Computed values

At the SevenNet-l3i5 (machine-learned potential) level, SrHfTeO₆ (P312, #149) (same cell size and shape as SrPtTeO₆) shows a bulk modulus B_0 of 100 GPa.

At the SevenNet-l3i5 (machine-learned potential) level, MnRuCoGa (R3m, #160) shows a bulk modulus B_0 of 243 GPa.